DFT results

We ran DD-PBE0 on HSE06 geometries on B on Al's site next to Zr on Al's site in wurtzite AlN [P63mc] (charge 0, spin 1/2, about C1 symmetry, nucleus: N with 3 Al at 1.86 to 1.87 Å and 1 Zr at 2.11 Å, 2.11 Å from the atom with the most spin) and found that its a$_{iso}$(¹⁴N) is -1.47 MHz, its dipolar hyperfine coupling T of ¹⁴N (A∥ = A$_{iso}$ + 2T) is 1.70 MHz, its C$_Q$(¹⁴N) is -0.67 MHz and its Voronoi spin population of the atom is 0.043 electrons.
When Mg on Si's site next to Si on N's site in β-Si3N4 [P63/m] (charge 0, spin 1/2, on the N site with 3 Si at a mean 1.73 Å, about Cs symmetry, nucleus: N with 3 Si at 1.75 to 1.87 Å and 1 Mg at 2.18 Å, 3.17 Å from the atom with the most spin) is calculated with PBEsol on HSE06 geometries, the a$_{iso}$(¹⁴N) is 5.77 MHz, the dipolar hyperfine coupling T of ¹⁴N (A∥ = A$_{iso}$ + 2T) is 0.51 MHz, the C$_Q$(¹⁴N) is -1.26 MHz and the Voronoi spin population of the atom is 0.014 electrons.
We ran DD-PBE0 on HSE06 geometries on gallium-site mercury in hexagonal gallium(III) nitride (charge 0, spin 1/2, about Cs symmetry, nucleus: N with 3 Ga at 1.94 to 1.95 Å and 1 Hg at 2.32 Å, with the most spin) and found that its a$_{iso}$(¹⁴N) is 20.8 MHz, its dipolar hyperfine coupling T of ¹⁴N (A∥ = A$_{iso}$ + 2T) is 26.6 MHz, its C$_Q$(¹⁴N) is 3.90 MHz and its Voronoi spin population of the atom is 0.545 electrons.
We ran DD-PBE0 on HSE06 geometries on antisite boron on the nitrogen sublattice in boron nitride [F-43m] (charge -1, spin 1/2, about C3v symmetry, nucleus: N with 4 B at 1.54 to 1.59 Å, 2.51 Å from the atom with the most spin, mean of 3 alike) and found that its a$_{iso}$(¹⁴N) is 9.52 MHz, its dipolar hyperfine coupling T of ¹⁴N (A∥ = A$_{iso}$ + 2T) is 2.14 MHz, its C$_Q$(¹⁴N) is -0.21 MHz and its Voronoi spin population of the atom is 0.036 electrons.